compound & space group & system & theory & result \\
\hline
Pb8NiSi6O21 & R-3c & temperature: 300 & r2SCAN & share of the heat-carrying phonons' scattering that is by four-phonon collisions at 300 K by the Boltzmann equation in r2SCAN 18.0 %; free path beyond which half of the heat is carried at 300 K by the Boltzmann equation in r2SCAN 10.6 nm \\
K4CdGa12Sb6P4 & I-43m & temperature: 300 & r2SCAN & share of the heat-carrying phonons' scattering that is by four-phonon collisions at 300 K by the Boltzmann equation in r2SCAN 11.1 % \\
Zr6Ta2O17 & Ima2 & temperature: 300 & r2SCAN & share of the heat-carrying phonons' scattering that is by four-phonon collisions at 300 K by the Boltzmann equation in r2SCAN 4.9 %; free path beyond which half of the heat is carried at 300 K by the Boltzmann equation in r2SCAN 13.5 nm \\
B6TeO12 & P6 & temperature: 300 & r2SCAN & share of the heat-carrying phonons' scattering that is by four-phonon collisions at 300 K by the Boltzmann equation in r2SCAN 3.9 %; free path beyond which half of the heat is carried at 300 K by the Boltzmann equation in r2SCAN 173.9 nm \\
Pb3BiNiNb3O13 & P1 & temperature: 300 & r2SCAN & share of the heat-carrying phonons' scattering that is by four-phonon collisions at 300 K by the Boltzmann equation in r2SCAN 23.0 %; free path beyond which half of the heat is carried at 300 K by the Boltzmann equation in r2SCAN 1.4 nm \\
Mg3H4O & P-3m1 & temperature: 300 & r2SCAN+rVV10 & share of the heat-carrying phonons' scattering that is by four-phonon collisions at 300 K by the Boltzmann equation in r2SCAN 6.0 %; free path beyond which half of the heat is carried at 300 K by the Boltzmann equation in r2SCAN 25.3 nm \\
cadmium orthoarsenate (Cd3(AsO4)2) & P2_1/c & temperature: 300 & r2SCAN & share of the heat-carrying phonons' scattering that is by four-phonon collisions at 300 K by the Boltzmann equation in r2SCAN 18.9 %; free path beyond which half of the heat is carried at 300 K by the Boltzmann equation in r2SCAN 11.1 nm \\
ZnCo3S4 & I-42m & temperature: 300 & r2SCAN & share of the heat-carrying phonons' scattering that is by four-phonon collisions at 300 K by the Boltzmann equation in r2SCAN 17.2 %; free path beyond which half of the heat is carried at 300 K by the Boltzmann equation in r2SCAN 422.5 nm \\
diphosphorus trisulfide (P2S3) & P2_1/c & temperature: 300 & r2SCAN+rVV10 & share of the heat-carrying phonons' scattering that is by four-phonon collisions at 300 K by the Boltzmann equation in r2SCAN 8.0 %; free path beyond which half of the heat is carried at 300 K by the Boltzmann equation in r2SCAN 10.0 nm \\
Mg4B6O13 & I-43m & temperature: 300 & r2SCAN & share of the heat-carrying phonons' scattering that is by four-phonon collisions at 300 K by the Boltzmann equation in r2SCAN 3.1 %; free path beyond which half of the heat is carried at 300 K by the Boltzmann equation in r2SCAN 80.6 nm \\
Mg2Ta2V2O9 & P-3c1 & temperature: 300 & r2SCAN & share of the heat-carrying phonons' scattering that is by four-phonon collisions at 300 K by the Boltzmann equation in r2SCAN 4.9 %; free path beyond which half of the heat is carried at 300 K by the Boltzmann equation in r2SCAN 92.1 nm \\
Gd2YH3O3 & Imm2 & temperature: 300 & r2SCAN & share of the heat-carrying phonons' scattering that is by four-phonon collisions at 300 K by the Boltzmann equation in r2SCAN 3.9 %; free path beyond which half of the heat is carried at 300 K by the Boltzmann equation in r2SCAN 175.2 nm \\